Calculated properties

Formula & Symmetry & Theory & Cohesive energy with SOC [eV/atom] \\
\hline
TiTa(PO$_{4}$)$_{3}$ & R3c, rhombohedral & DFT-r2SCAN & 6.07 \\
K$_{2}$La$_{2}$IrO$_{7}$ & R-3c, rhombohedral & DFT-r2SCAN & 5.32 \\
Li2Ca2IrO6 & C2/m & DFT-r2SCAN & 4.85 \\
Cu$_{2}$HfS$_{3}$ & P2$_{1}$/m, monoclinic & r2SCAN+rVV10 & 4.89 \\
KNaTa$_{2}$O$_{6}$ & P4/mmm, tetragonal & DFT-r2SCAN & 6.30 \\
C$_{18}$H$_{15}$F$_{4}$IrNO & P-1, triclinic & r2SCAN+rVV10 & 5.04 \\
Hf$_{5}$Cu$_{3}$ & P4/mmm, tetragonal & DFT-r2SCAN & 5.35 \\
C2H8N2O3Pt & P212121 & r2SCAN+rVV10 & 4.18 \\